Simulation summary

* gallium phosphide, Si_{Ga}–V_{Ga}, charge -2, atom: P with 3 Ga at 2.31 to 2.32 Å, 2.1 Å from the defect: DFT (r2SCAN) Bader charge of P (ground state) -0.68 e, change in the Bader charge of P (from the perfect crystal) 0.12 e
* bare monoclinic HfO2(001), P atom (bonded to 3 H, and to Hf of the surface) of intact adsorbed PH3, coverage 0.95 per nm²: r2SCAN on r2SCAN+rVV10 geometries (remark: the surface is metastable, as it has a lower form) Bader charge of P (ground state) 1.44 e, Bader charge of P (with the core hole, counting its charge) 0.25 e, adsorbate's gain of Bader electrons with the core hole (which overstates the charge transfer) 0.24
* indium phosphide, Cd_{In}–P_{In}, charge state +1: DFT (r2SCAN) Bader charge of P (one atom 4.1 Å from the defect's centre) -0.56 e, Bader charge of P (one atom 4.4 Å from the defect's centre) -0.81 e, Bader charge of In (one atom 4.6 Å from the defect's centre) 0.82 e, Bader charge of In (mean over 4 atoms 5.5 Å from the defect's centre) 0.82 e